Relaxed structures from a DFT study of interstitial O near the interface of amorphous Al2O3 on amorphous In3GaZn2O8

They can include metastable forms and reference structures, such as a clean host or a free molecule. Learned potentials proposed many of the starting structures, and made any amorphous part.

A periodic cell (Al52Ga10In30O159Zn20, charge -1, net moment 1 μB), relaxed in r2SCAN:
271
Lattice="11 0 0 0 11 0 0 0 26.1985" pbc="T T T"
O 7.545 9.482 0.24
O 0.336 10.077 0.217
In 8.222 3.536 0.413
In 2.54 3.758 0.639
O 5.534 7.173 0.61
Zn 6.953 0.25 0.813
Zn 3.581 0.355 0.77
O 9.22 5.197 1.012
Ga 5.717 5.279 1.045
O 5.955 3.191 1.144
In 3.463 7.467 1.113
In 9.397 9.115 1.091
O 1.312 7.739 1.162
O 3.838 5.233 1.404
In 0.088 6.033 1.446
O 9.168 2.257 1.716
Zn 0.037 2.445 1.655
O 3.25 9.689 1.73
O 3.252 2.058 1.888
Zn 1.316 9.715 1.994
O 1.021 4.013 2.292
O 5.843 0.115 2.405
O 9.461 7.499 2.407
O 0.847 0.804 2.59
O 8.847 10.537 2.571
O 6.523 5.642 2.731
Zn 8.452 5.756 2.725
In 5.299 2.113 2.79
O 3.948 7.264 3.172
Zn 4.087 5.185 3.415
Ga 10.311 0.093 3.542
Ga 2.317 1.595 3.48
Zn 8.849 2.743 3.545
O 0.566 6.546 3.636
In 4.275 9.51 3.551
O 0.22 9.441 3.665
O 7.135 1.983 3.929
O 9.425 4.521 4.02
O 3.604 0.472 4.224
O 4.681 3.527 4.171
Ga 10.162 7.739 4.157
O 6.128 8.955 4.209
In 7.246 10.728 4.156
Zn 2.317 7.158 4.313
In 0.62 4.493 4.368
In 6.362 6.902 4.542
O 10.016 1.518 4.617
O 2.646 5.32 4.831
O 1.735 2.624 4.897
O 8.478 7.153 4.964
O 2.941 8.805 5.156
Zn 1.129 9.427 5.455
In 6.279 2.902 5.622
O 8.807 10.187 5.573
O 6.786 5.01 5.654
O 6.32 0.524 5.989
Zn 4.292 0.556 6.029
O 10.756 8.081 5.956
In 8.9 5.01 6.059
In 3.09 3.954 6.244
O 5.15 6.976 6.268
O 0.059 4.93 6.356
In 9.131 1.07 6.487
Zn 1.129 1.639 6.529
O 4.473 2.429 6.608
O 8.097 2.978 6.739
O 1.106 10.721 6.84
In 8.778 8.437 6.859
In 3.912 8.352 7.081
Zn 5.84 5.515 7.323
Zn 0.232 6.602 7.341
O 10.57 2.038 7.539
O 9.124 6.438 7.622
O 4.262 10.381 7.598
O 1.843 7.968 7.685
O 2.081 2.873 7.758
In 6.389 10.781 8.025
O 4.102 4.77 8.053
O 7.111 8.781 8.081
Ga 0.888 9.55 8.225
O 8.319 0.592 8.377
In 3.968 2.531 8.696
O 10.111 9.273 8.791
O 5.923 1.731 8.909
In 7.769 2.784 8.866
O 6.757 4.775 8.894
In 0.335 3.101 9.105
O 4.282 8.086 9.216
Zn 8.505 5.624 9.273
O 0.419 6.817 9.421
Zn 2.32 7.459 9.613
O 9.403 3.895 9.746
O 1.722 9.676 9.877
In 3.872 10.111 9.875
O 3.183 1.079 9.971
In 4.695 5.209 10.027
In 9.297 0.027 10.116
In 6.58 8.213 10.092
O 5.989 10.272 10.233
Ga 10.196 7.988 10.295
O 10.794 1.415 10.418
O 1.772 3.776 10.434
O 8.464 7.228 10.412
Zn 1.43 0.473 10.684
O 4.575 3.244 10.693
Zn 5.959 1.571 10.898
O 7.962 1.629 10.881
O 3.01 6.375 11.054
O 5.853 6.485 11.069
O 9.931 9.5 11.5
Ga 2.963 2.779 11.564
O 10.754 6.699 11.655
In 9.323 2.832 11.866
In 1.364 5.297 11.942
O 3.722 9.527 12.013
Zn 8.794 6.225 12.178
O 2.103 1.312 12.324
In 4.452 7.453 12.26
O 10.899 3.865 12.59
O 6.269 8.577 12.573
O 5.322 1.227 12.682
O 8.158 4.51 12.681
Zn 5.53 10.339 12.727
O 2.926 4.112 12.851
O 10.055 1.308 13.337
Ga 10.011 8.972 13.285
Ga 0.871 1.423 13.641
O 8.8 7.583 13.574
In 2.499 9.438 13.668
O 0.677 8.367 13.834
O 3.452 7.506 14.016
Ga 5.923 2.023 14.193
O 5.709 3.876 14.213
O 0.942 5.592 14.177
Al 0.003 4.148 14.307
Al 7.523 4.186 14.285
Zn 3.877 4.483 14.367
O 7.732 2.39 14.486
In 7.138 8.461 14.496
O 6.36 10.408 14.643
O 1.379 10.929 14.588
O 0.982 2.801 14.837
O 9.456 9.911 14.826
Al 0.778 7.065 15.026
In 9.188 1.043 15.241
O 9.539 4.396 15.306
O 7.333 5.646 15.389
O 3.121 9.367 15.744
O 5.275 1.548 15.919
O 4.079 5.743 15.9
O 10.25 7.22 15.945
Al 3.683 7.618 15.857
O 5.656 7.653 15.914
Al 8.985 5.976 16.06
Al 6.165 0.027 16.258
O 3.042 3.506 16.317
O 1.977 6.896 16.276
Al 9.787 8.939 16.299
Al 1.859 10.494 16.274
Al 5.794 5.83 16.394
Al 1.279 2.606 16.6
O 8.104 8.413 16.6
Al 2.408 5.177 16.697
O 7.84 0.364 16.788
O 10.427 2.011 16.769
O 2.124 1.099 16.898
O 0.314 9.705 16.939
Al 4.564 2.836 16.961
O 0.687 4.319 17.051
O 5.746 4.161 17.229
Al 9.787 3.607 17.293
O 5.521 9.831 17.382
Al 6.561 8.264 17.468
O 8.895 5.191 17.654
O 8.048 2.882 17.786
O 3.905 7.731 17.877
O 6.613 6.406 17.966
Al 7.263 4.434 18.134
O 2.614 10.226 18.249
Al 7.921 1.229 18.325
Al 4.116 9.389 18.342
O 4.228 2.01 18.462
O 2.571 5.296 18.458
Al 2.562 1.108 18.723
Al 0.846 9.617 18.674
O 1.453 2.573 18.757
Al 2.715 6.964 18.936
O 10.215 3.506 19.139
Al 1.097 4.382 19.054
O 6.481 0.618 19.171
O 1.331 8 19.166
O 6.829 8.562 19.234
O 10.154 9.108 19.276
O 9.32 0.89 19.36
O 0.047 5.775 19.445
O 0.795 0.222 19.534
Al 10.879 1.862 19.474
Al 7.2 6.83 19.688
O 7.471 4.74 19.884
Al 9.428 5.05 19.892
Al 10.654 7.452 19.905
Al 5.08 1.558 19.978
O 8.911 6.823 20.027
O 4.534 9.38 20.143
Al 6.375 10.014 20.281
Al 9.462 10.366 20.26
O 3.34 0.903 20.419
O 3.414 6.807 20.553
O 1.818 4.323 20.89
O 5.916 6.419 20.867
O 5.897 2.852 20.978
O 7.958 10.227 21.076
O 0.427 1.924 21.232
Al 6.122 4.66 21.312
Al 4.81 7.788 21.303
Al 0.94 0.215 21.437
O 5.558 0.382 21.389
O 2.057 9.842 21.539
Al 3.779 10.496 21.485
O 9.813 4.658 21.601
Al 2.918 5.512 21.629
O 0.122 7.459 21.625
O 10.399 10.429 21.73
O 6.152 8.801 21.98
Al 1.336 3.113 22.076
O 4.339 4.596 22.198
Al 6.49 1.696 22.312
Al 1.674 8.174 22.387
Al 0.076 5.776 22.502
O 3.599 8.296 22.587
O 8.151 2.305 22.69
Al 7.532 9.596 22.665
O 7.158 4.87 22.828
O 1.857 6.315 22.793
O 2.73 2.432 22.997
Al 8.8 4.115 22.957
O 0.595 4.053 23.328
O 3.952 10.931 23.295
O 0.982 0.441 23.421
Al 10.436 10.031 23.43
Al 4.113 3.417 23.505
O 8.959 8.927 23.478
O 6.996 0.099 23.57
O 5.558 2.402 23.687
O 9.782 5.905 23.752
Al 2.616 0.876 23.869
O 0.723 8.828 23.863
O 4.966 6.442 24.074
Al 6.516 5.772 24.232
Al 4.104 7.91 24.217
Al 8.53 1.538 24.271
Al 9.213 7.398 24.416
Al 5.379 10.808 24.353
O 9.81 0.344 24.577
O 9.308 3.374 24.6
O 7.514 7.129 24.837
O 5.343 9.105 24.821
Al 0.037 3.861 24.969
O 3.971 3.402 25.288
Al 0.502 0.621 25.381
O 2.777 8.045 25.351
O 2.318 0.63 25.547
Al 5.646 2.589 25.592
O 6.557 4.619 25.576
Al 0.984 8.417 25.631
O 7.432 1.795 25.656
O 5.151 0.772 25.828
O 10.229 7.782 25.797
Al 6.512 8.223 25.829
O 0.426 2.346 25.878
O 0.984 4.968 25.968

A periodic cell (Al52Ga10In30O159Zn20), relaxed in r2SCAN:
271
Lattice="11 0 0 0 11 0 0 0 26.1985" pbc="T T T"
O 0.371 10.133 0.194
In 8.3 3.509 0.312
O 7.529 9.455 0.255
In 2.536 3.76 0.606
O 5.568 7.12 0.609
Zn 6.899 0.21 0.834
Zn 3.564 0.377 0.771
O 9.26 5.189 0.98
Ga 5.737 5.231 1.054
In 3.49 7.455 1.094
In 9.393 9.147 1.119
O 5.96 3.179 1.153
O 1.344 7.775 1.175
O 3.855 5.215 1.413
In 0.113 6.065 1.427
Zn 0.039 2.482 1.575
O 9.172 2.265 1.701
O 3.286 9.703 1.723
O 3.297 2.068 1.907
Zn 1.347 9.753 1.948
O 1.037 4.013 2.265
O 9.433 7.506 2.432
O 5.844 0.118 2.461
O 0.86 0.837 2.54
O 8.848 10.56 2.577
Zn 8.469 5.723 2.677
In 5.326 2.135 2.811
O 6.539 5.626 2.758
O 3.956 7.285 3.154
Zn 4.122 5.207 3.406
Ga 10.338 0.142 3.489
Ga 2.338 1.57 3.451
Zn 8.864 2.764 3.517
In 4.308 9.49 3.548
O 0.582 6.545 3.621
O 0.242 9.479 3.62
O 7.163 1.991 3.943
O 9.447 4.535 4.011
Ga 10.195 7.755 4.133
O 4.714 3.556 4.219
O 6.171 8.936 4.201
In 7.279 10.715 4.165
O 3.558 0.408 4.264
In 0.655 4.462 4.312
Zn 2.332 7.154 4.283
O 10.034 1.535 4.598
In 6.437 6.902 4.565
O 2.664 5.321 4.822
O 1.781 2.608 4.864
O 8.553 7.156 5.045
O 2.979 8.749 5.209
Zn 1.203 9.511 5.348
In 6.344 2.906 5.635
O 8.855 10.177 5.587
O 6.867 5.017 5.686
O 10.871 8.127 5.901
Zn 4.329 0.522 6.035
O 6.366 0.506 5.989
In 8.975 5.033 6.061
In 3.187 3.899 6.153
O 0.122 4.862 6.311
O 5.191 6.971 6.279
In 9.163 1.063 6.468
Zn 1.214 1.592 6.48
O 4.551 2.39 6.608
O 8.163 2.982 6.758
O 1.244 10.67 6.84
In 8.899 8.436 6.87
Zn 0.418 6.592 7.059
In 3.917 8.299 7.12
Zn 5.885 5.512 7.321
O 10.655 1.954 7.491
O 4.314 10.345 7.618
O 2.156 2.849 7.688
O 9.396 6.457 7.665
O 1.821 7.785 7.857
O 7.191 8.772 8.026
In 6.453 10.79 8.009
O 4.206 4.739 8.072
Ga 0.958 9.492 8.191
O 8.384 0.581 8.392
In 4.019 2.577 8.686
O 10.21 9.177 8.781
O 5.973 1.74 8.905
In 7.81 2.808 8.861
O 6.872 4.85 8.916
In 0.403 3.036 9.028
O 4.392 8.091 9.25
Zn 8.674 5.635 9.261
O 9.507 3.893 9.709
Zn 2.339 7.549 9.796
O 1.832 9.694 9.82
In 3.969 10.164 9.868
O 3.253 1.136 10.026
In 4.887 5.209 10.048
In 6.59 8.217 9.96
In 9.273 0.12 10.192
O 6.09 10.267 10.21
O 1.867 3.703 10.321
Ga 10.197 8.085 10.334
O 10.854 1.408 10.386
O 8.545 7.234 10.423
O 0.577 6.934 10.598
Zn 1.472 0.45 10.654
O 4.673 3.261 10.698
Zn 6.004 1.681 10.924
O 7.991 1.745 10.871
O 3.25 6.323 11.018
O 6.053 6.514 11.161
Ga 3.032 2.69 11.517
O 9.876 9.554 11.511
In 1.486 5.274 11.698
In 9.344 2.993 11.839
O 3.745 9.554 11.989
Zn 7.921 6.411 12.148
O 2.082 1.272 12.325
In 4.509 7.499 12.282
O 10.961 4.049 12.514
O 8.014 4.546 12.57
O 6.267 8.611 12.64
O 5.324 1.274 12.682
O 2.931 4.066 12.746
Zn 5.533 10.387 12.768
O 9.969 1.352 13.241
Ga 9.887 9.048 13.306
O 8.702 7.62 13.502
Ga 0.79 1.364 13.588
In 2.487 9.491 13.63
O 0.586 8.472 13.755
O 0.935 5.99 13.941
O 3.423 7.556 13.993
Ga 5.884 2.1 14.208
O 5.682 3.948 14.19
Al 7.54 4.25 14.245
Al 0.055 4.17 14.252
Zn 3.835 4.537 14.292
O 7.699 2.465 14.505
In 7.106 8.526 14.577
O 1.315 10.917 14.58
O 6.305 10.463 14.663
O 1.602 4.958 14.782
O 9.375 9.973 14.849
O 0.733 2.665 14.852
O 9.506 4.574 14.981
Al 0.71 7.333 15.09
In 9.145 1.13 15.234
O 7.282 5.707 15.348
O 3.079 9.406 15.714
O 5.212 1.598 15.913
O 4.018 5.774 15.882
O 10.151 7.305 15.924
Al 3.65 7.656 15.853
O 5.603 7.679 15.924
Al 8.97 5.955 15.968
Al 6.106 0.079 16.278
O 2.92 3.496 16.339
O 1.91 7.017 16.285
Al 1.808 10.507 16.273
Al 5.741 5.841 16.371
Al 9.683 9.021 16.356
Al 1.165 2.6 16.61
Al 2.295 5.217 16.576
O 8.012 8.517 16.636
O 7.785 0.411 16.79
O 10.304 1.998 16.842
O 2.021 1.102 16.919
O 0.263 9.704 16.939
Al 4.47 2.872 16.961
O 0.513 4.264 17.138
O 5.689 4.178 17.212
O 5.461 9.866 17.392
Al 9.729 3.556 17.5
O 8.837 5.135 17.53
Al 6.477 8.28 17.491
O 7.973 2.875 17.895
O 3.88 7.76 17.869
O 6.585 6.408 17.958
Al 7.211 4.455 18.122
O 2.559 10.226 18.245
Al 7.879 1.208 18.363
O 2.476 5.323 18.364
Al 4.072 9.413 18.364
O 4.169 2.006 18.454
Al 2.499 1.108 18.734
Al 0.806 9.609 18.685
O 1.376 2.558 18.806
Al 2.682 6.962 18.895
Al 1.072 4.383 19.051
O 6.437 0.585 19.203
O 1.29 7.985 19.166
O 6.779 8.555 19.249
O 10.116 3.479 19.29
O 10.117 9.091 19.284
O 9.278 0.864 19.403
O 10.991 5.738 19.506
O 0.753 0.201 19.576
Al 10.835 1.841 19.555
Al 7.175 6.824 19.684
O 7.45 4.76 19.883
Al 10.632 7.436 19.928
Al 5.03 1.538 19.957
Al 9.385 5.046 20.031
O 8.88 6.823 20.057
O 4.501 9.381 20.157
Al 6.349 9.996 20.316
Al 9.443 10.34 20.293
O 3.319 0.878 20.418
O 3.41 6.788 20.501
O 5.862 2.851 20.937
O 1.839 4.301 20.854
O 5.896 6.414 20.869
O 7.939 10.19 21.108
O 0.406 1.907 21.292
Al 6.078 4.663 21.299
Al 4.783 7.779 21.277
O 5.527 0.373 21.425
Al 0.915 0.196 21.482
Al 3.751 10.478 21.511
Al 2.921 5.502 21.591
O 0.111 7.442 21.645
O 2.037 9.829 21.564
O 9.731 4.694 21.744
O 10.379 10.402 21.765
O 6.128 8.78 21.978
Al 1.373 3.103 22.065
O 4.333 4.583 22.183
Al 6.407 1.718 22.259
Al 1.672 8.158 22.397
Al 0.121 5.773 22.561
O 3.602 8.28 22.577
O 8.101 2.156 22.689
Al 7.536 9.499 22.676
O 7.128 4.788 22.814
O 1.902 6.322 22.765
Al 8.688 3.886 22.914
O 2.762 2.404 22.97
O 0.678 4.075 23.299
O 3.931 10.896 23.334
O 0.981 0.425 23.457
Al 4.111 3.417 23.506
O 8.973 8.859 23.492
Al 10.44 9.981 23.46
O 7.013 10.982 23.646
O 5.552 2.38 23.68
Al 2.616 0.886 23.893
O 0.733 8.8 23.88
O 10.12 5.962 24.002
O 4.993 6.405 24.071
Al 8.334 1.225 24.233
Al 6.537 5.72 24.231
Al 4.11 7.863 24.201
Al 5.358 10.746 24.381
Al 9.281 7.376 24.491
O 9.779 0.287 24.578
O 9.272 3.502 24.553
O 7.562 7.064 24.835
O 5.356 9.043 24.822
Al 10.971 4.092 24.901
O 3.987 3.4 25.283
O 2.797 8.039 25.347
Al 0.471 0.708 25.357
O 2.3 0.768 25.578
Al 5.655 2.586 25.6
O 6.564 4.561 25.567
Al 1.005 8.448 25.648
O 7.421 1.754 25.654
O 5.151 0.746 25.835
O 0.347 2.455 25.805
Al 6.539 8.167 25.822
O 10.234 7.852 25.883
O 1.043 5.036 25.971

A periodic cell (Al52Ga10In30O159Zn20), relaxed in r2SCAN:
271
Lattice="11 0 0 0 11 0 0 0 26.1985" pbc="T T T"
O 0.331 10.069 0.212
O 7.535 9.472 0.255
In 8.242 3.518 0.394
In 2.551 3.751 0.636
O 5.545 7.162 0.63
Zn 6.922 0.236 0.807
Zn 3.592 0.343 0.774
O 9.225 5.186 1.009
Ga 5.732 5.271 1.046
In 3.469 7.455 1.1
In 9.392 9.107 1.088
O 5.972 3.197 1.154
O 1.316 7.732 1.163
O 3.853 5.22 1.413
In 0.091 6.03 1.426
Zn 0.048 2.436 1.622
O 9.181 2.247 1.716
O 3.277 9.675 1.736
O 3.297 2.045 1.909
Zn 1.341 9.713 1.953
O 1.038 3.992 2.271
O 5.85 0.117 2.433
O 9.444 7.494 2.426
O 0.867 0.798 2.549
O 8.861 10.524 2.576
Zn 8.461 5.728 2.714
In 5.336 2.127 2.799
O 6.528 5.631 2.759
O 3.941 7.263 3.161
Zn 4.132 5.195 3.41
Ga 10.34 0.101 3.496
Ga 2.343 1.542 3.459
Zn 8.877 2.74 3.539
O 0.575 6.521 3.63
O 0.252 9.445 3.631
In 4.297 9.458 3.564
O 7.17 1.973 3.938
O 9.45 4.516 4.017
Ga 10.196 7.743 4.137
In 7.276 10.697 4.143
O 4.717 3.537 4.21
O 6.173 8.916 4.176
O 3.546 0.371 4.268
In 0.658 4.444 4.323
Zn 2.322 7.13 4.292
O 10.061 1.506 4.602
In 6.43 6.889 4.572
O 2.667 5.3 4.826
O 1.78 2.584 4.87
O 8.548 7.136 5.036
O 2.983 8.713 5.226
Zn 1.211 9.48 5.357
In 6.339 2.873 5.634
O 8.846 10.151 5.582
O 6.859 4.992 5.686
O 10.861 8.11 5.914
Zn 4.31 0.497 6.039
O 6.34 0.468 5.962
In 8.969 5.016 6.062
In 3.189 3.886 6.161
O 0.116 4.837 6.321
O 5.221 6.979 6.302
In 9.191 1.036 6.462
Zn 1.214 1.572 6.495
O 4.539 2.368 6.601
O 8.185 2.952 6.723
O 1.257 10.644 6.838
In 8.881 8.42 6.879
Zn 0.41 6.571 7.067
In 3.91 8.269 7.147
Zn 5.887 5.495 7.325
O 10.675 1.852 7.576
O 4.299 10.315 7.618
O 2.153 2.841 7.688
O 9.387 6.449 7.658
O 1.82 7.763 7.862
In 6.433 10.752 7.986
O 4.213 4.725 8.073
O 7.213 8.757 8.107
Ga 0.965 9.472 8.195
O 8.365 0.547 8.35
In 4.018 2.566 8.691
O 5.976 1.713 8.844
In 7.799 2.769 8.818
O 10.209 9.183 8.808
O 6.886 4.818 8.905
In 0.44 3.011 9.065
Zn 8.663 5.637 9.255
O 4.376 8.077 9.29
O 9.492 3.865 9.631
Zn 2.362 7.472 9.802
O 1.806 9.698 9.825
In 3.936 10.131 9.876
O 3.256 1.113 10.032
In 9.329 0.052 10.091
In 4.939 5.162 10.065
In 6.634 8.262 10.084
O 6.052 10.317 10.202
O 1.937 3.615 10.351
Ga 10.248 8.05 10.358
O 10.826 1.405 10.47
O 8.585 7.205 10.456
O 0.622 6.894 10.574
Zn 1.453 0.429 10.686
O 4.753 3.204 10.67
O 8.012 1.654 10.847
Zn 6.032 1.532 10.875
O 3.3 6.244 11.029
O 6.094 6.481 11.178
Ga 3.156 2.567 11.54
O 9.911 9.535 11.526
In 9.316 3.011 11.699
In 1.566 5.176 11.762
O 3.692 9.519 11.995
Zn 7.948 6.329 12.163
O 2.119 1.179 12.344
In 4.519 7.481 12.256
O 10.866 4.138 12.379
O 6.283 8.656 12.539
O 5.2 1.265 12.633
O 8.012 4.484 12.632
O 3.012 3.89 12.791
Zn 5.429 10.375 12.791
Ga 9.899 8.963 13.306
O 8.663 7.587 13.504
O 10.138 1.942 13.551
Ga 0.984 1.456 13.704
In 2.428 9.422 13.655
O 1.643 5.874 13.841
O 0.575 8.348 13.773
O 3.554 7.612 14.014
Al 10.722 3.804 14.111
Ga 5.777 2.072 14.167
O 5.642 3.921 14.254
Al 7.49 4.15 14.3
O 7.595 2.327 14.423
Zn 3.756 4.497 14.365
O 0.346 5.457 14.469
In 7.062 8.504 14.542
O 6.24 10.427 14.649
O 1.25 10.899 14.593
O 1.11 2.92 14.785
O 9.398 10.003 14.783
Al 0.689 7.084 15.017
O 9.324 4.297 15.154
In 9.089 1.123 15.258
O 7.275 5.707 15.331
O 3.019 9.382 15.736
O 5.177 1.575 15.907
O 4.026 5.78 15.906
O 10.121 7.294 15.906
Al 3.632 7.646 15.868
O 5.604 7.689 15.941
Al 8.966 5.918 15.95
Al 6.083 0.068 16.264
O 1.899 6.913 16.257
Al 9.702 9.012 16.296
Al 1.783 10.517 16.293
O 3.005 3.552 16.364
Al 5.757 5.856 16.374
Al 1.259 2.666 16.563
O 8.005 8.592 16.59
O 10.406 2.066 16.69
Al 2.359 5.217 16.72
O 7.76 0.421 16.784
O 2.066 1.136 16.881
Al 4.533 2.878 16.971
O 0.232 9.743 16.953
O 0.63 4.324 17.108
O 5.732 4.189 17.216
Al 9.767 3.595 17.369
O 5.447 9.872 17.396
Al 6.505 8.307 17.482
O 8.877 5.182 17.561
O 8.025 2.891 17.81
O 3.839 7.765 17.879
O 6.607 6.433 17.951
Al 7.253 4.466 18.113
O 2.548 10.258 18.239
Al 7.874 1.241 18.346
Al 4.054 9.42 18.36
O 4.198 2.035 18.465
O 2.529 5.327 18.475
Al 2.53 1.138 18.718
Al 0.785 9.632 18.689
O 1.412 2.575 18.805
Al 2.676 6.988 18.959
Al 1.071 4.391 19.074
O 6.442 0.625 19.188
O 10.167 3.503 19.186
O 1.288 8.018 19.177
O 6.788 8.579 19.243
O 10.108 9.109 19.297
O 9.29 0.9 19.36
Al 10.853 1.868 19.536
O 0.008 5.773 19.473
O 0.74 0.218 19.576
Al 7.175 6.845 19.68
O 7.46 4.756 19.87
Al 10.621 7.457 19.923
Al 5.045 1.571 19.983
Al 9.399 5.054 19.952
O 8.881 6.828 20.045
O 4.497 9.393 20.152
Al 6.345 10.027 20.295
Al 9.441 10.381 20.276
O 3.317 0.906 20.413
O 3.39 6.82 20.562
O 1.807 4.329 20.901
O 5.894 6.427 20.863
O 5.877 2.866 20.974
O 7.933 10.241 21.084
O 0.401 1.925 21.281
Al 6.104 4.672 21.309
Al 4.789 7.799 21.302
O 5.53 0.396 21.406
Al 0.911 0.212 21.471
Al 3.753 10.507 21.496
O 9.793 4.655 21.64
Al 2.904 5.52 21.64
O 0.104 7.456 21.64
O 2.036 9.848 21.561
O 10.366 10.433 21.759
O 6.129 8.812 21.983
Al 1.34 3.116 22.089
O 4.328 4.604 22.208
Al 6.468 1.711 22.302
Al 1.661 8.173 22.396
Al 0.071 5.773 22.527
O 3.587 8.297 22.594
O 8.133 2.291 22.691
Al 7.52 9.588 22.667
O 7.145 4.866 22.826
O 1.85 6.323 22.807
O 2.731 2.428 23.006
Al 8.774 4.083 22.97
O 0.608 4.062 23.335
O 3.941 10.927 23.311
Al 10.409 10.008 23.448
O 0.977 0.436 23.451
Al 4.108 3.421 23.511
O 8.938 8.908 23.489
O 7.002 0.093 23.589
O 5.553 2.403 23.692
O 9.799 5.897 23.793
Al 2.613 0.879 23.891
O 0.705 8.817 23.873
O 4.959 6.439 24.098
Al 6.508 5.764 24.235
Al 4.098 7.91 24.217
Al 8.486 1.481 24.26
Al 9.206 7.384 24.432
Al 5.375 10.803 24.356
O 9.791 0.323 24.588
O 9.301 3.365 24.6
O 5.34 9.1 24.83
O 7.509 7.114 24.85
Al 0.027 3.87 24.963
O 3.975 3.398 25.297
Al 0.495 0.618 25.37
O 2.773 8.047 25.354
O 2.316 0.639 25.571
Al 5.653 2.594 25.594
O 6.558 4.602 25.573
Al 0.979 8.41 25.63
O 7.425 1.785 25.663
O 5.155 0.768 25.835
O 10.222 7.772 25.817
Al 6.507 8.212 25.833
O 0.42 2.347 25.861
O 0.99 4.964 25.969
